Simulation summary

## AmK<sub>4</sub>P<sub>2</sub>S<sub>8</sub> (Ibam, no. 72)
r²SCAN+rVV10 results
average Bader charge of K: 0.83 e
average Bader charge of Am: 1.49 e
average Bader charge of P: 1.59 e
average Bader charge of S: -1.00 e

## Zn<sub>2</sub>NbHf<sub>2</sub> (C2/m, no. 12)
r²SCAN results
average Bader charge of Hf: 0.90 e
average Bader charge of Nb: -0.33 e
average Bader charge of Zn: -0.73 e

## alpha-Rh<sub>2</sub>O<sub>3</sub>
r²SCAN results
average Bader charge of Rh: 1.38 e
average Bader charge of O: -0.92 e

## Pt2GeSi (Pmc21)
r²SCAN results
average Bader charge of Pt: -0.88 e
average Bader charge of Ge: 0.66 e
average Bader charge of Si: 1.11 e

## Co<sub>14</sub>FeMn (Cmmm, no. 65)
r²SCAN results
average Bader charge of Mn: 0.47 e
average Bader charge of Fe: 0.25 e
average Bader charge of Co: -0.05 e

## CaYCuSe2S (Cmcm)
r²SCAN results
average Bader charge of Ca: 1.54 e
average Bader charge of Y: 1.95 e
average Bader charge of Cu: 0.32 e
average Bader charge of Se: -1.25 e
average Bader charge of S: -1.31 e

## GaAu<sub>6</sub>Y (C2/m, no. 12)
r²SCAN results
average Bader charge of Y: 1.85 e
average Bader charge of Au: -0.42 e
average Bader charge of Ga: 0.70 e

## TaMgLaSrO<sub>6</sub> (F-43m, no. 216)
r²SCAN results
average Bader charge of Sr: 1.63 e
average Bader charge of La: 2.19 e
average Bader charge of Mg: 1.76 e
average Bader charge of Ta: 2.98 e
average Bader charge of O: -1.43 e

## Pd<sub>2</sub>Br<sub>6</sub>Cl (C2/c, no. 15)
r²SCAN+rVV10 results
average Bader charge of Pd: 0.62 e
average Bader charge of Br: -0.16 e
average Bader charge of Cl: -0.27 e

## Sn<sub>5</sub>Ni<sub>2</sub> (C2/c, no. 15)
r²SCAN results
average Bader charge of Ni: -0.49 e
average Bader charge of Sn: 0.19 e

## RuYRa<sub>2</sub>O<sub>6</sub> (Fm-3m, no. 225)
r²SCAN results
average Bader charge of Ra: 1.61 e
average Bader charge of Y: 2.19 e
average Bader charge of Ru: 2.12 e
average Bader charge of O: -1.26 e

## Gd<sub>2</sub>CuS<sub>2</sub>O<sub>14</sub>Te<sub>2</sub> (P-1, no. 2)
r²SCAN+U results
average Bader charge of Gd: 2.29 e
average Bader charge of Cu: 1.27 e
average Bader charge of Te: 2.43 e
average Bader charge of S: 4.08 e
average Bader charge of O: -1.35 e

## cubic V<sub>4</sub>GaS<sub>8</sub>
r²SCAN results
average Bader charge of Ga: 1.30 e
average Bader charge of V: 1.50 e
average Bader charge of S: -0.91 e

## Al<sub>2</sub>PtRhTi<sub>2</sub> (P-6m2, no. 187)
r²SCAN results
average Bader charge of Ti: 1.25 e
average Bader charge of Rh: -2.67 e
average Bader charge of Pt: -2.99 e
average Bader charge of Al: 1.58 e

## NpZn<sub>3</sub>Cs<sub>2</sub>F<sub>12</sub> (R-3m, no. 166)
r²SCAN+U results
average Bader charge of Cs: 0.94 e
average Bader charge of Zn: 1.52 e
average Bader charge of Np: 2.79 e
average Bader charge of F: -0.77 e

## La5AsTe5 (C2/m)
r²SCAN+rVV10 results
average Bader charge of La: 1.63 e
average Bader charge of As: -1.82 e
average Bader charge of Te: -1.27 e